Simulation summary

## AlInGa6As8 (space group I-42m), +1% uniaxial strain along [100], other dimensions held
DFT (LDA) results
average nearest-neighbor distance ⟨dNN⟩: 2.453 angstrom
shortest Al–neighbor distance in the first coordination shell: 2.443 angstrom
longest Al–neighbour distance in the first coordination sphere: 2.443 angstrom

## AgCuNiSn (space group F-43m)
AM05 results
average volume per atom: 15 A^3/atom